We ran r2SCAN+U on Zn2CoTeO6 (C2/c, #15) and found that its average volume per atom is 11.5 A^3/atom.